RuHCl3* on Al-terminated RuAl(100) by RPBE//rev-vdW-DF2 (remark: the same calculation in rev-vdW-DF2 missed its lab check) -> formation energy (against Ru(s), HCl(g) and H2(g)) -3.38 eV
Rh/Re/Rh via interface, fcc Rh(111) on both sides, with 4 atomic planes of hcp Re(0001), bottom layer first, strain ≤ 1.7%, close-packed directions parallel, both leads aligned by RPBE (remark: the same calculation in r2SCAN missed its lab check; an idealized interface; a lower structure may exist) -> work of adhesion (between the Re and the upper Rh) 4.83 J/m²
bilayer of PtSSe (S-Pt-Se from the bottom) on H-MoTe2 in AbA CbA stacking, stacking written from the bottom layer up, anion sites capitalized, lattice mismatch fully accommodated by strain by HSE06 on r2SCAN+rVV10 geometries (remark: not checked against measurements) -> theoretical band gap 0.9 eV
gaseous La(OH), name: hydroxolanthanum by B2GP-PLYP-D3(BJ)//ωB97X-D3(BJ) (remark: not checked against measurements; not a one-electron transition, so may not be a spectrum's first strong band) -> vertical ionization energy 5.44 eV
dissociation of adsorbed CO into adsorbed C and O atoms on Ru(0001) with 5.9 preadsorbed CO per nm², surface cell area 1.02 nm² by harmonic transition-state theory on optB88-vdW//rev-vdW-DF2 (remark: the same calculation in rev-vdW-DF2 missed its lab check on clean surfaces' barriers; any barrier to entering the layer is left out) -> log10 of the reaction probability per collision from the gas (300 °C, if the layer doesn't block it) -5.8
zinc blende aluminum phosphide, Ge at the Al position (Ge_{Al}), net charge +1 e by DFT-r2SCAN -> displacement of Ge from the lattice site 0.00 Å
rhodium aluminide (RhAl) in Pm-3m, #221, pure shear stress on the (112) plane in the [-1-11] direction by RPBE -> true shear stress (at 42% shear strain) 11.5 GPa
γ-InSe in R3m, interstitial H by DFT-HSE06 (remark: a lower state may be missing) -> highest stable charge 1 e, lowest stable charge -1 e
free pair of neutral beryllium and krypton atoms, lowest unrestricted SCF solution located by scalar-relativistic r2SCAN -> net number of unpaired spins (1.4 Å apart) 0.00, net number of unpaired spins (1.5 Å apart) 0.00, net number of unpaired spins (1.6 Å apart) 0.00, net number of unpaired spins (1.8 Å apart) 0.00, net number of unpaired spins (2 Å apart) 0.00, net number of unpaired spins (2.2 Å apart) 0.00
Sc2Pt in Pnma, r2SCAN structure, axes b < a < c by DFT-HSE06 -> ballistic conductance per area (across the (001) plane) 0.365 ×10¹⁵ S/m², ballistic conductance per area (across the (100) plane) 0.235 ×10¹⁵ S/m², ballistic conductance per area (across the (010) plane) 0.367 ×10¹⁵ S/m², ballistic conductance per area (across the (110) plane) 0.332 ×10¹⁵ S/m², ballistic conductance per area (across the (101) plane) 0.295 ×10¹⁵ S/m², ballistic conductance per area (across the (011) plane) 0.360 ×10¹⁵ S/m²
Cu in Fm-3m, Co on Cu's site by DFT-r2SCAN (remark: the same calculation in PBEsol missed its lab check) -> relaxation volume 0.5 Å³, slope of the formation energy with tensile biaxial strain in the (111) plane -7 meV/%, slope of the formation energy with tensile strain under uniaxial stress along [100] -1 meV/%
α-cristobalite SiO2(101) with 4.9 single silanols per nm², Cl atom (in Cl3HHfLaO2; bonded to Hf; one of 2 alike) of the adsorbed product of the step La-O-H* + HfCl4 → La-O-HfCl3* + HCl (earlier: LaCp3 binds at O-H and loses Cp as CpH, then H2O replaces the grafted group's Cp with OH, releasing CpH (twice)), coverage 0.61 per nm² by r2SCAN ΔSCF on r2SCAN+rVV10 geometries (remark: its lab check passed, but had no case like this; the product may have lower forms) -> core-level Cl 2p3/2 binding energy (from the vacuum level of the adsorbate-free surface, calibrated to one measured line) 204.54 eV